{"formula": "φ-AgIn2", "case": "Ga-for-Ag substitution (Ga(Ag)), 1 out of 8", "xc": "r²SCAN", "average bond length at the dopant site (10 nearest neighbors) [Å]": 2.953, "change in average atomic volume [%]": 0.217}